Calculated properties

Within HSE06 ΔSCF, an O atom (bonded to 2 Si at 1.65 Å with an angle of 125°; 2.5 Å from the defect's centre; 1.4 Å into the Si0.75Ge0.25 from the interface) at interstitial H (charge 0; spin moment 1 μB; 0.6 Å into the amorphous SiO2 from the interface) in a stack of SiO2 on Si0.75Ge0.25(001) strained to Si (remark: atoms' shifts narrowly missed their lab check; one small model of the interface; the alloy is an ordered stand-in; the mean of any spin-split line; includes a wider rearrangement of the stack) is found to have a change in the same atom's O 1s binding energy on introducing the defect of 0.29 eV.

silicon–carbon bond cleavage by the F⁻ ion in water for SiC or SiCO modeled as the cluster Si(OH)₃-CH₂Si(OH)₃ (3 further explicit waters, etchant at 1 mol/L, associative path) was studied in LC-ωPBE-D3(BJ)/SMD//B3LYP-D4 (remark: this method missed its lab check), where its activation free energy at 25 °C (largest rise from the reactants or any earlier minimum) equals 146.2 kJ mol⁻¹ and its decadic logarithm of the Eyring–Polanyi rate per bond in s⁻¹ at 25 °C with etchant at 1 mol dm⁻³ equals -12.8.